DFT (r2SCAN) predicts that the ZnCo3 (10-10) surface (R-3m) (thickness t = 5.1 Å) has a work function of 4.47 eV. DFT (r2SCAN) gives the (001) surface of ZrNi4P2 (P42/mnm) (7.1 Å film) a work function of 4.52 eV. HSE06+D3(BJ) gives a sheet of Fe2NiTe2 (Ibam) (2 layers) a work function of 4.43 eV. DFT (r2SCAN) gives a (001) slab of Mo2Nb6Hf (thickness ≈ 9 Å, indices referred to the ordered cell, Ti substituted for the outermost Nb) a work function of 3.41 eV. DFT (PBEsol) predicts that the FeHfP (1 0 0) surface (Pnma) (thickness t = 12.4 Å) has a work function of 4.81 eV. DFT (LDA) predicts that the GaIr4Sc5 (1 1 0) surface (P4/mmm) (thickness t = 6.8 Å) has a work function of 3.89 eV. DFT (r2SCAN) gives the GaAgCa2N (0 1 0) surface (P2_1/m) (thickness t = 5.4 Å) a work function of 2.88 eV. DFT (PBEsol) predicts that the InPd2 (0 0 1) surface (Pnma) (thickness t = 12.4 Å) has a work function of 4.41 eV. hybrid DFT (HSE06) predicts that the Ni2WTiSi2 (0 1 0) surface (P2_1/m) (thickness t = 3.6 Å) has a work function of 4.56 eV. DFT (r2SCAN) predicts that the Ir3V2Mg (1 1 0) surface (P4/mmm) (thickness t = 9.9 Å) has a work function of 4.70 eV. OFR2 gives a (110) slab of Sn2In3Au3 (film thickness ca. 10 Å, Miller indices {110} in the underlying tetragonal lattice, Ag substitution at the outermost In positions) a work function of 4.28 eV. DFT (PBEsol) gives the Ni5Ir (1 0 0) surface (C2/m) (thickness t = 15.0 Å) a work function of 4.80 eV. DFT (r2SCAN) gives the AlAgY (11-20) surface (P-6m2) (thickness t = 9.1 Å) (remark: doubtful: the cells may differ in a second way, such as a distortion that only some of them made, so their differences needn't come from the stated change) a work function of 3.87 eV. rMS-RPBEl predicts that a (001) slab of MoTa3 (slab thickness ca. 11 Å, Miller indices {332} in the underlying cubic lattice, W substitution at the outermost Ta positions) has a work function of 4.14 eV. DFT (PBEsol) gives a (10-10) film of Hf6Sn2Ge (about 13 Å thick (on the ordered crystal's own axes), with In for the outermost Sn) a work function of 4.06 eV. v2-sregTM predicts that the (10-10) surface of NiPo (P63/mmc) (10.8 Å film) has a work function of 4.38 eV. hybrid DFT (HSE06) gives a (100) slab of V5TaC4 (around 12 Å in thickness, indices relative to the ordered structure's axes) a work function of 4.48 eV. DFT (PBEsol) gives the Ga4CuY5 (1 1 0) surface (P4/mmm) (thickness t = 7.4 Å) a work function of 3.60 eV. DFT (PBEsol) predicts that the Sn3NiRu2Sc3 (10-10) surface (P-62m) (thickness t = 12.8 Å) has a work function of 3.98 eV. hybrid DFT (HSE06) gives a (100) slab of Sc2Te (about 8 Å thick, with indium in place of the outermost scandium) a work function of 4.00 eV. MS-B86bl gives the Pt2SrGe (10-10) surface (P6_3/mmc) (thickness t = 11.3 Å) a work function of 3.72 eV. r2SCAN+SOC predicts that the Al5Rh4Ta (1 1 0) surface (P4/mmm) (thickness t = 8.3 Å) has a work function of 4.67 eV. DFT (PBEsol) gives a (101) film of SrRuGa (about 8 Å thick (on the ordered crystal's own axes), with Sn for the outermost Ga) a work function of 4.00 eV. DFT (r2SCAN) gives the (100) surface of Nb6VPd (I4/mmm) (11.4 Å film) a work function of 4.36 eV.